Computed values

vdW-DF3-opt2 predicts that an isolated sheet of Au2MgF8 [C2/m] (1-layer slab) has a calculated electronic band gap of 2.03 eV.
vdW-DF2 predicts that As(Te) in W2Se3Te [P2/m] (1 out of 4) (remark: doubtful) has a calculated largest energy gap near the Fermi level of 0.679 eV.
DD-RSH-CAM gives S(O) (4-fold site) in PdMg2O4 [Cmmm] (6.25% S doping) a calculated largest energy gap near the Fermi level of 3.800 eV and a calculated occupied-unoccupied gap of 3.800 eV.
r2SCAN gives Ir substituting for Co in Ca2CoNiN2 [Pmmm] (1 in 4) a spin polarisation near the Fermi level of -30.02 % and a maximum atom-resolved spin moment of 1.649 Bohr magnetons.